Relaxed structures from a DFT study of Bi on As's site at the As core of the perfect 60° dislocation in GaAs (F-43m)

They can include metastable forms and reference structures, such as a clean host or a free molecule. Learned potentials proposed many of the starting structures, and made any amorphous part.

The defect in the dipole's cell (As287BiGa288, charge -2), relaxed in r2SCAN:
576
Lattice="18.9511 -19.7375 -0.8986 22.6495 19.7375 0.508 0 0 16.0337" pbc="T T T"
As 24.821 -0.429 -0.233
As 23.017 -3.708 0.003
Ga 18.342 -2.885 -0.008
Ga 25.323 -2.867 0.003
Ga 23.183 -6.17 0.135
As 16.117 -3.786 0.067
As 20.639 -16.861 0.205
Ga 23.013 -16.024 0.202
As 23.185 -13.558 0.23
Ga 25.548 -12.762 0.244
As 25.605 -10.273 0.224
Ga 20.928 -9.453 0.216
As 20.876 -6.993 0.157
As 27.957 -6.914 0.201
Ga 16.277 -6.219 0.211
As 30.344 -3.433 0.176
Ga 16.12 -16.037 0.264
As 16.276 -13.583 0.323
Ga 18.579 -12.744 0.261
As 18.625 -10.289 0.261
Ga 27.95 -9.429 0.268
Ga 30.301 -5.98 0.279
Ga 14.068 -9.49 0.382
As 14.016 -7.069 0.385
Ga 11.65 -3.025 0.418
As 11.137 -0.651 0.392
As 11.785 -10.296 0.51
Ga 32.878 -2.736 0.497
Ga 9.475 -6.371 0.622
As 7.162 -7.05 0.728
As 9.473 -3.989 0.747
As 40.433 -0.436 0.659
As 33.523 -0.317 0.721
Ga 35.924 0.44 0.675
As 36.465 2.865 0.833
Ga 5.167 -2.856 0.878
Ga 1.197 0.441 1.045
Ga 32.132 3.961 1.01
Ga 34.441 7.034 0.96
As 5.704 -0.441 1.071
Ga 8.127 0.323 1.064
As 8.756 2.752 1.106
Ga 11.231 3.508 1.124
As 32.128 6.353 1.064
As 29.896 3.112 1.166
As 11.293 6.04 1.223
Ga 29.814 10.28 1.168
Ga 13.652 6.929 1.329
Ga 27.562 7.08 1.254
As 13.657 9.449 1.278
As 27.522 9.5 1.266
Ga 25.331 13.592 1.344
Ga 25.454 3.742 1.412
As 18.412 6.151 1.413
As 25.315 6.189 1.357
Ga 20.716 6.984 1.407
As 20.674 9.446 1.38
Ga 16.003 10.277 1.352
Ga 22.976 10.283 1.355
As 23.029 12.74 1.384
As 16.065 12.763 1.356
Ga 18.424 13.56 1.399
As 25.502 16.043 1.422
As 14.474 -0.607 1.512
As 16.293 2.833 1.455
As 23.217 2.861 1.507
Ga 18.585 3.682 1.481
As 18.626 16.023 1.458
Ga 20.995 16.866 1.469
As 21.365 -0.441 1.747
Ga 16.679 0.378 1.675
Ga 23.621 0.42 1.73
As 28.274 -0.355 1.773
As 19.523 -3.719 2.02
As 26.606 -3.651 2.049
Ga 21.798 -2.881 1.979
Ga 30.283 0.881 2.027
Ga 14.956 -2.976 2.052
Ga 28.956 -2.761 2.115
Ga 19.53 -16.025 2.218
Ga 22.037 -12.734 2.236
As 22.092 -10.269 2.223
Ga 24.422 -9.451 2.219
As 17.425 -7.023 2.223
As 24.389 -6.976 2.154
Ga 19.701 -6.174 2.153
Ga 26.716 -6.128 2.18
As 17.198 -16.884 2.254
As 19.708 -13.567 2.258
Ga 15.178 -12.736 2.342
As 29.117 -10.311 2.291
Ga 17.484 -9.467 2.272
As 31.478 -6.883 2.312
As 15.199 -10.302 2.372
Ga 12.872 -6.278 2.407
As 12.758 -3.869 2.397
Ga 10.638 -9.529 2.538
Ga 33.855 -6.117 2.457
As 34.023 -3.638 2.506
As 10.614 -7.132 2.597
Ga 36.454 -2.863 2.57
As 36.985 -0.433 2.669
Ga 39.356 0.418 2.672
Ga 6.073 -6.207 2.756
Ga 8.459 -3.094 2.794
Ga 32.572 0.715 2.765
As 6.157 -3.776 2.857
Ga 35.458 3.779 2.858
As 35.538 6.204 2.942
As 2.272 -0.413 3.044
As 33.168 3.077 2.981
As 9.057 -0.73 3.098
Ga 4.646 0.438 3.074
As 5.191 2.865 3.103
Ga 7.632 3.63 3.138
Ga 30.993 7.111 3.093
As 30.964 9.513 3.149
Ga 28.767 3.906 3.185
As 7.751 6.118 3.158
As 28.713 6.316 3.241
Ga 10.129 6.899 3.233
Bi 12.651 2.664 3.284
Ga 12.488 10.328 3.264
Ga 26.393 10.309 3.286
As 26.424 12.745 3.332
As 26.601 2.914 3.421
Ga 15.136 3.7 3.443
As 14.91 6.166 3.362
As 21.886 6.16 3.417
Ga 17.229 7 3.403
Ga 24.164 7.007 3.365
As 17.195 9.468 3.365
As 24.114 9.458 3.352
Ga 19.52 10.279 3.385
As 19.579 12.74 3.401
Ga 21.904 13.572 3.398
Ga 24.433 16.893 3.443
Ga 13.218 0.016 3.464
As 19.775 2.858 3.526
Ga 22.048 3.702 3.497
As 22.101 16.028 3.463
As 17.907 -0.452 3.72
Ga 20.166 0.411 3.713
Ga 27.048 0.495 3.727
As 24.82 -0.429 3.776
As 23.017 -3.708 4.012
Ga 18.341 -2.886 4.005
Ga 25.323 -2.867 4.011
Ga 23.182 -6.17 4.143
As 16.107 -3.768 4.095
As 20.638 -16.861 4.214
Ga 23.012 -16.024 4.213
As 23.185 -13.558 4.24
As 25.605 -10.273 4.234
Ga 20.927 -9.453 4.225
As 20.875 -6.993 4.166
As 27.957 -6.914 4.208
Ga 16.271 -6.205 4.229
As 30.345 -3.433 4.184
Ga 16.12 -16.037 4.272
As 16.276 -13.583 4.332
Ga 25.548 -12.762 4.261
Ga 18.578 -12.743 4.27
As 18.624 -10.289 4.271
Ga 27.95 -9.428 4.276
Ga 30.301 -5.98 4.287
Ga 14.069 -9.489 4.392
As 14.014 -7.068 4.395
Ga 11.634 -3.073 4.432
As 11.14 -0.705 4.414
As 11.784 -10.296 4.519
Ga 32.879 -2.736 4.506
Ga 9.465 -6.392 4.629
As 7.153 -7.061 4.736
As 40.433 -0.435 4.668
As 33.522 -0.317 4.729
Ga 35.923 0.44 4.683
As 9.454 -4.014 4.753
As 36.465 2.865 4.841
Ga 5.168 -2.856 4.888
Ga 32.133 3.961 5.018
Ga 34.441 7.035 4.969
As 5.706 -0.44 5.08
Ga 8.127 0.328 5.08
Ga 1.197 0.442 5.054
As 32.128 6.353 5.073
As 8.761 2.751 5.17
As 29.896 3.114 5.175
Ga 29.809 10.271 5.176
As 11.296 6.037 5.281
Ga 13.653 6.929 5.347
Ga 27.56 7.076 5.262
As 13.658 9.45 5.288
As 27.517 9.495 5.275
Ga 11.247 3.502 5.398
Ga 25.453 3.74 5.421
As 18.414 6.156 5.421
As 25.313 6.187 5.366
Ga 20.717 6.986 5.418
As 20.674 9.447 5.389
Ga 16.003 10.278 5.362
Ga 22.976 10.284 5.365
As 23.029 12.741 5.393
As 16.066 12.763 5.366
Ga 18.424 13.561 5.409
Ga 25.331 13.592 5.354
As 25.502 16.043 5.431
As 16.296 2.84 5.503
As 23.217 2.861 5.517
Ga 18.588 3.689 5.522
As 18.626 16.023 5.467
Ga 20.996 16.867 5.478
As 14.48 -0.576 5.599
Ga 16.699 0.387 5.679
Ga 23.621 0.42 5.74
As 21.365 -0.441 5.757
As 28.273 -0.354 5.781
As 19.523 -3.719 6.03
Ga 21.799 -2.881 5.988
Ga 30.283 0.882 6.033
As 26.606 -3.65 6.057
Ga 14.947 -2.956 6.095
Ga 28.956 -2.761 6.123
Ga 19.529 -16.025 6.227
Ga 22.036 -12.734 6.245
As 22.092 -10.268 6.232
Ga 24.422 -9.45 6.228
As 17.423 -7.02 6.233
As 24.389 -6.975 6.163
Ga 19.7 -6.173 6.163
Ga 26.716 -6.128 6.188
As 17.197 -16.884 6.263
As 19.707 -13.566 6.267
As 29.113 -10.292 6.307
Ga 17.483 -9.465 6.281
As 31.479 -6.88 6.321
Ga 15.178 -12.735 6.351
As 15.199 -10.301 6.381
Ga 12.873 -6.282 6.421
As 12.758 -3.874 6.412
Ga 10.638 -9.529 6.548
Ga 33.856 -6.115 6.466
As 34.024 -3.636 6.515
As 10.613 -7.132 6.606
Ga 36.454 -2.862 6.579
As 36.985 -0.433 6.678
Ga 39.356 0.419 6.681
Ga 6.073 -6.208 6.766
Ga 8.462 -3.1 6.801
Ga 32.571 0.715 6.773
As 6.158 -3.777 6.866
Ga 35.458 3.779 6.866
As 33.168 3.076 6.989
As 35.537 6.204 6.951
As 9.047 -0.732 7.104
As 2.27 -0.415 7.053
Ga 4.644 0.436 7.085
As 5.175 2.865 7.12
Ga 30.993 7.111 7.102
Ga 7.607 3.627 7.163
Ga 28.766 3.907 7.194
As 7.753 6.119 7.172
As 30.964 9.513 7.157
As 28.713 6.316 7.25
Ga 10.127 6.927 7.255
Ga 12.489 10.333 7.273
Ga 26.394 10.309 7.295
As 26.425 12.745 7.342
Ga 13.139 0.244 7.445
As 12.663 2.715 7.351
As 26.601 2.914 7.43
Ga 14.988 3.642 7.445
As 14.881 6.125 7.372
As 21.888 6.161 7.427
Ga 17.21 6.968 7.411
Ga 24.165 7.008 7.375
As 17.182 9.444 7.374
As 24.115 9.458 7.361
Ga 19.51 10.265 7.394
As 19.573 12.73 7.41
Ga 21.9 13.566 7.407
As 19.788 2.858 7.545
Ga 22.057 3.704 7.511
As 22.098 16.023 7.471
Ga 24.43 16.891 7.452
As 17.907 -0.446 7.735
Ga 20.168 0.409 7.726
Ga 27.049 0.496 7.736
As 24.821 -0.428 7.785
As 23.017 -3.707 8.02
Ga 18.342 -2.881 8.014
Ga 25.324 -2.865 8.02
As 16.11 -3.767 8.112
As 20.632 -16.862 8.225
Ga 23.003 -16.024 8.226
As 23.183 -13.558 8.249
As 25.604 -10.27 8.243
Ga 20.927 -9.452 8.233
As 20.875 -6.992 8.174
As 27.956 -6.908 8.219
Ga 16.272 -6.205 8.24
Ga 23.182 -6.169 8.151
As 30.345 -3.432 8.192
Ga 16.118 -16.036 8.28
As 16.275 -13.582 8.34
Ga 25.546 -12.759 8.268
Ga 18.577 -12.742 8.278
As 18.623 -10.288 8.279
Ga 27.947 -9.42 8.29
Ga 30.301 -5.978 8.296
Ga 14.069 -9.489 8.402
As 14.015 -7.068 8.408
Ga 11.647 -3.029 8.43
As 11.136 -0.656 8.401
As 11.785 -10.296 8.529
Ga 32.879 -2.735 8.514
Ga 9.475 -6.374 8.638
As 7.162 -7.051 8.745
As 40.432 -0.437 8.676
As 33.522 -0.316 8.738
Ga 35.923 0.441 8.692
As 9.472 -3.992 8.762
As 36.464 2.866 8.85
Ga 5.168 -2.856 8.896
Ga 32.134 3.961 9.026
Ga 34.442 7.035 8.978
As 5.708 -0.441 9.088
Ga 8.131 0.334 9.084
Ga 1.196 0.44 9.063
As 8.813 2.746 9.15
As 32.129 6.353 9.081
As 29.897 3.113 9.183
Ga 29.814 10.279 9.185
Ga 11.358 3.457 9.307
As 11.31 6.01 9.268
Ga 27.562 7.08 9.271
As 13.657 9.449 9.296
As 27.522 9.499 9.284
Ga 25.457 3.742 9.431
As 18.408 6.151 9.43
As 25.316 6.189 9.375
Ga 13.647 6.929 9.352
Ga 20.713 6.982 9.426
As 20.671 9.443 9.398
Ga 16.002 10.274 9.37
Ga 22.974 10.282 9.373
As 23.028 12.739 9.401
As 16.065 12.76 9.373
Ga 18.423 13.558 9.417
Ga 25.33 13.591 9.362
As 25.503 16.042 9.44
As 16.258 2.835 9.488
As 23.221 2.861 9.529
Ga 18.561 3.685 9.516
As 18.626 16.021 9.476
Ga 20.995 16.865 9.487
As 14.447 -0.543 9.564
Ga 16.677 0.388 9.689
Ga 23.622 0.42 9.75
As 21.367 -0.441 9.768
As 28.274 -0.354 9.789
As 19.523 -3.717 10.039
Ga 21.8 -2.881 9.998
Ga 30.284 0.882 10.043
As 26.606 -3.647 10.066
Ga 14.934 -2.929 10.089
Ga 28.957 -2.76 10.131
Ga 19.523 -16.025 10.234
As 22.091 -10.267 10.239
Ga 24.42 -9.447 10.235
As 17.424 -7.02 10.243
As 24.389 -6.973 10.171
Ga 19.701 -6.172 10.171
Ga 26.714 -6.122 10.196
As 17.193 -16.884 10.271
As 19.706 -13.567 10.274
Ga 22.033 -12.732 10.252
As 29.116 -10.308 10.306
Ga 17.484 -9.465 10.29
As 31.478 -6.882 10.329
Ga 15.178 -12.736 10.36
As 15.2 -10.301 10.391
Ga 12.872 -6.269 10.428
As 12.752 -3.856 10.415
Ga 33.855 -6.118 10.473
As 34.023 -3.638 10.522
Ga 10.64 -9.525 10.556
As 10.616 -7.126 10.615
Ga 36.453 -2.864 10.587
As 36.984 -0.434 10.686
Ga 39.355 0.418 10.689
Ga 6.075 -6.206 10.774
Ga 8.463 -3.094 10.809
Ga 32.572 0.716 10.782
As 6.16 -3.775 10.873
Ga 35.458 3.779 10.876
As 33.168 3.077 10.998
As 35.538 6.204 10.96
As 9.049 -0.727 11.112
As 2.272 -0.415 11.06
Ga 4.646 0.438 11.09
As 5.194 2.865 11.118
Ga 7.642 3.621 11.149
Ga 30.995 7.114 11.11
Ga 28.771 3.908 11.202
As 7.756 6.114 11.174
Ga 10.135 6.903 11.249
As 30.966 9.516 11.166
As 12.675 2.706 11.324
As 28.716 6.318 11.259
Ga 12.487 10.329 11.28
Ga 26.394 10.31 11.303
As 26.426 12.745 11.35
Ga 13.149 0.238 11.447
As 26.607 2.915 11.438
As 14.878 6.122 11.378
As 21.885 6.16 11.434
Ga 17.206 6.966 11.421
Ga 24.164 7.007 11.383
As 17.181 9.442 11.383
As 24.114 9.457 11.369
Ga 19.509 10.264 11.402
As 19.573 12.729 11.418
Ga 21.9 13.566 11.415
As 19.77 2.857 11.543
Ga 14.992 3.638 11.45
Ga 22.045 3.703 11.515
As 22.099 16.023 11.48
Ga 24.431 16.891 11.46
As 17.899 -0.446 11.739
Ga 20.16 0.41 11.731
Ga 27.05 0.496 11.745
As 24.823 -0.428 11.794
As 23.019 -3.708 12.028
Ga 18.338 -2.88 12.021
Ga 25.325 -2.865 12.029
As 16.102 -3.756 12.109
As 20.634 -16.861 12.227
Ga 23.006 -16.024 12.22
As 25.603 -10.27 12.247
Ga 20.928 -9.453 12.242
As 20.877 -6.993 12.182
As 27.955 -6.909 12.223
Ga 16.269 -6.198 12.245
Ga 23.183 -6.169 12.16
As 30.344 -3.432 12.201
Ga 16.118 -16.037 12.29
As 16.276 -13.584 12.349
As 23.183 -13.558 12.253
Ga 25.547 -12.759 12.269
Ga 18.578 -12.746 12.286
As 18.626 -10.292 12.285
Ga 27.947 -9.42 12.286
Ga 30.301 -5.979 12.303
Ga 14.069 -9.485 12.41
As 14.013 -7.063 12.414
Ga 11.647 -3.021 12.441
As 11.14 -0.647 12.408
As 11.785 -10.293 12.537
Ga 32.879 -2.736 12.522
Ga 9.476 -6.371 12.647
As 40.432 -0.436 12.684
As 33.521 -0.317 12.746
Ga 35.922 0.44 12.7
As 7.163 -7.049 12.753
As 9.473 -3.989 12.77
Ga 5.17 -2.855 12.904
As 36.464 2.865 12.859
Ga 32.134 3.963 13.036
Ga 34.442 7.037 12.986
As 5.708 -0.44 13.096
Ga 8.131 0.335 13.092
Ga 1.196 0.441 13.069
As 32.129 6.355 13.09
As 8.812 2.747 13.155
As 29.897 3.115 13.193
Ga 29.815 10.28 13.193
Ga 11.356 3.459 13.27
As 11.308 6.012 13.271
Ga 27.563 7.081 13.279
As 13.657 9.448 13.303
As 27.523 9.5 13.291
Ga 25.457 3.742 13.435
As 18.407 6.15 13.438
As 25.316 6.189 13.382
Ga 13.646 6.928 13.357
Ga 20.713 6.982 13.434
As 20.671 9.443 13.406
Ga 16.002 10.273 13.378
Ga 22.974 10.282 13.381
As 23.028 12.739 13.409
As 16.065 12.76 13.382
Ga 18.423 13.558 13.425
Ga 25.33 13.592 13.37
As 25.504 16.042 13.448
As 16.256 2.834 13.498
As 23.222 2.861 13.528
Ga 18.559 3.685 13.523
As 18.626 16.021 13.484
Ga 20.995 16.865 13.494
As 14.447 -0.545 13.573
Ga 16.677 0.386 13.699
As 21.366 -0.442 13.772
As 28.275 -0.354 13.798
Ga 23.621 0.42 13.756
As 19.525 -3.719 14.043
Ga 21.8 -2.882 14.003
As 26.607 -3.651 14.075
Ga 14.935 -2.934 14.097
Ga 28.956 -2.761 14.141
Ga 30.284 0.883 14.052
Ga 19.53 -16.025 14.243
As 22.092 -10.269 14.248
Ga 24.423 -9.45 14.244
As 17.427 -7.028 14.241
As 24.39 -6.975 14.18
Ga 19.702 -6.173 14.178
Ga 26.716 -6.128 14.205
As 17.198 -16.884 14.28
As 19.708 -13.567 14.283
Ga 22.036 -12.734 14.26
As 29.112 -10.293 14.307
Ga 17.486 -9.471 14.293
As 31.478 -6.881 14.337
Ga 15.178 -12.736 14.368
As 15.2 -10.302 14.397
Ga 12.873 -6.269 14.436
As 12.752 -3.856 14.424
Ga 33.855 -6.115 14.481
As 34.023 -3.637 14.531
Ga 10.639 -9.524 14.565
As 10.615 -7.125 14.624
Ga 36.454 -2.863 14.595
As 36.985 -0.433 14.694
Ga 39.356 0.418 14.697
Ga 6.075 -6.205 14.782
Ga 8.464 -3.095 14.818
Ga 32.572 0.715 14.791
As 6.161 -3.775 14.882
Ga 35.458 3.779 14.884
As 33.168 3.076 15.007
As 35.538 6.203 14.967
As 9.051 -0.729 15.118
As 2.27 -0.414 15.068
Ga 4.644 0.436 15.096
As 5.178 2.866 15.119
Ga 7.609 3.628 15.136
Ga 30.994 7.114 15.119
Ga 28.767 3.908 15.211
As 7.752 6.12 15.176
Ga 10.126 6.928 15.243
As 30.965 9.516 15.174
As 12.655 2.716 15.293
As 28.714 6.318 15.267
Ga 12.488 10.332 15.286
Ga 26.395 10.31 15.311
Ga 13.129 0.24 15.442
As 26.602 2.915 15.446
As 14.88 6.123 15.384
As 21.888 6.16 15.441
Ga 17.21 6.966 15.431
Ga 24.165 7.009 15.39
As 17.181 9.443 15.391
As 24.115 9.458 15.377
Ga 19.509 10.265 15.411
As 19.573 12.729 15.426
As 26.427 12.746 15.358
Ga 21.9 13.566 15.423
As 19.789 2.855 15.539
Ga 14.984 3.64 15.458
Ga 22.057 3.703 15.517
As 22.098 16.024 15.488
Ga 24.431 16.891 15.467
As 17.903 -0.45 15.747
Ga 20.163 0.407 15.736
Ga 27.049 0.496 15.753
